First-principles data

Task: estimate the PBEsol ΔSCF on r2SCAN+rVV10 geometries result for an N atom (in C6H18N3Ti; bonded to 2 C and Ti; one of 2 alike) of the adsorbed product of the step Ti(NMe2)4 → Ti(NMe2)3* + NMe2* on p(2×1)-O/Mo(110) (0.5 ML, threefold hollow) (surface coverage 0.89 nm⁻²) (remark: not checked against measurements; the product may have lower forms).
Answer: core-level N 1s binding-energy shift (relative to N bonded to 2 C and Ti in gaseous Ti(NMe2)4, after adding the adsorbate-free surface's work function) 0.12 eV

Q: What does r2SCAN+rVV10 give for Ti(NMe2)4 adsorbed on Ge(100)-(2×1), with one Cl on each dimer atom (molecular adsorption, coverage 0.78 nm⁻²) (remark: the gap nearly closes, so it's sensitive to the cell and method; at best metastable, as a reacted form is lower in r2SCAN+rVV10)?
A: The deformation energy of the surface is 0.01 eV, the deformation energy of the adsorbate is 0.03 eV, the interaction energy of the deformed adsorbate and surface is -0.65 eV and the nonlocal dispersion term of the adsorption energy is -0.45 eV.

Task: estimate the ωB97X-D3(BJ) result for the transition state of the gas-phase abstraction Pt(CH3)2(cod) + CH3 → Pt(CH2)(CH3)(cod) + CH4 (doublet path; cod: 1,5-cyclooctadiene).
Answer: magnitude of the imaginary frequency 1676 cm-1, total Hirshfeld charge on the first reactant's atoms 0.04 e and net spin population on the first reactant's atoms 0.47

Task: estimate the r2SCAN result for a hydrogen interstitial in alpha-alumina [R-3c] (net charge -1 e) (remark: such values missed their lab check).
Answer: initial-state O 1s binding-energy shift from the perfect crystal (mean over 6 atoms 2.1 Å from the defect's centre) -0.53 eV, initial-state O 1s binding-energy shift from the perfect crystal (one atom 3.3 Å from the defect's centre) -0.30 eV and initial-state O 1s binding-energy shift from the perfect crystal (mean over 6 atoms 3.5 Å from the defect's centre) -0.54 eV

Q: What does a collision-limit estimate on ωB97M-V//PBE0-D3(BJ) give for the gas-phase reaction Mg(SiMe3)Cl → MgCl + SiMe3 (remark: not checked against measurements)?
A: The log10 of an upper bound on the high-pressure rate constant in s⁻¹ (200 °C) is -9.0, the log10 of an upper bound on the high-pressure rate constant in s⁻¹ (300 °C) is -4.3 and the log10 of an upper bound on the high-pressure rate constant in s⁻¹ (400 °C) is -1.0.

Q: What does HISS + transition-state theory with r2SCAN prefactors give for amorphous InGaZnO4 with an O vacancy (168-atom cell, configuration 6) (remark: a learned potential made the glass; not checked against measurements; the highest saddle's energy is only estimated)?
A: The activation energy of the defect's diffusivity (charge +2, 100 to 400 °C) is 1.45 eV and the log10 of the diffusivity's Arrhenius prefactor in cm²/s (charge +2, 100 to 400 °C) is -2.2.

Q: What does B2GP-PLYP-D3(BJ)//ωB97X-D3(BJ) give for the electron-induced heterolytic cleavage ZrF4(C2H4) → ZrF3(C2H4)⁺ + F⁻ in the gas phase (remark: not checked against measurements)?
A: The thermochemical threshold energy at 0 K is 9.72 eV.

Task: estimate the r2SCAN+rVV10 result for Hf0.25Zr0.75O2 (Pca2₁) doped with Ce at 3.12% of the cation sublattice (zero stress, one Zr24Hf7CeO64 SQS supercell, coherent switching, oxygen moving across the cation planes, Pbcm pathway).
Answer: volume per cation site (at the transition state) 33.10 Å³ and calculated band gap (at the transition state) 2.46 eV

Q: What does r2SCAN + a Boltzmann size-effect model give for Li2RhGa [F-43m] (J ∥ [110] on (001), single crystal, Fuchs-Sondheimer-type diffuse surfaces with p = 0) (remark: not checked against measurements; its bulk resistivity comes from a calculation that missed its lab check)?
A: The thin-film resistivity at 295 K (5 nm thick) is 18.9 μΩ cm, the thin-film resistivity at 295 K (10 nm thick) is 13.8 μΩ cm and the thin-film resistivity at 295 K (20 nm thick) is 10.9 μΩ cm.

Task: estimate the r2SCAN+rVV10 result for the reaction Br* + H* → HBr(g) (recombinative desorption) at the two atoms of one dimer (Ge-Br and Ge-H) on clean Si(001)-(2×1) apart from the reaction site (lateral cell area of 2.36 nm²) (remark: not checked against measurements).
Answer: reaction energy (to the separated products) 2.16 eV, reaction energy (to the adsorbed products, before desorption) 1.73 eV and desorption energy of the gaseous product 0.43 eV

Task: estimate the r2SCAN result for AlN (aluminum nitride) [P6_3mc] (wurtzite-type, stretched along [2-1-10] with transverse and shear stresses relaxed to zero).
Answer: transverse strain (along [0001], at 15% tensile strain) -4.2 %, transverse strain (along [0001], at 16.5% tensile strain) -5.4 %, transverse strain (along [0001], at 17% tensile strain) -6.0 %, transverse strain (along [0001], at 17.5% tensile strain) -6.5 % and transverse strain (along [0001], at 17.8% tensile strain) -7.7 %

Q: What does scalar-relativistic PBE0 give for a free pair of neutral calcium and zirconium atoms (lowest state found, referenced to the free atoms) (remark: not checked against measurements)?
A: The interaction energy (2 Å apart) is 1.940 eV, the interaction energy (2.2 Å apart) is 0.614 eV, the interaction energy (2.4 Å apart) is -0.124 eV and the interaction energy (2.6 Å apart) is -0.491 eV.

Task: estimate the B2GP-PLYP-D3(BJ)//ωB97X-D3(BJ) result for the electron-induced heterolytic cleavage GeCl2Br → GeCl2⁺ + Br⁻ in the gas phase (remark: not checked against measurements).
Answer: thermochemical threshold energy at 0 K 8.24 eV

Task: estimate the ωB97M-V/C-PCM//B3LYP-D4 with no outer waters and a literature proton hydration energy result for the aqueous half-reaction [Ce(C4H4O6)(H2O)6]²⁺ + e⁻ ⇌ [Ce(C4H4O6)(H2O)6]⁺ (ligand, in any protonation state: L-tartrate) (remark: the same calculation in ωB97M-V/SMD missed its lab check).
Answer: standard reduction potential vs SHE 2.34 V

Q: What does rev-vdW-DF2 give for hexagonal niobium diboride?
A: The volume is 9.2 Å³/atom.

Q: What does B2GP-PLYP-D3(BJ)//ωB97X-D3(BJ) give for gaseous CrOCl (name: chlorooxochromium) (remark: not checked against measurements; spin-contaminated; a ground state's spin is unsure)?
A: The adiabatic ionization energy is 9.14 eV.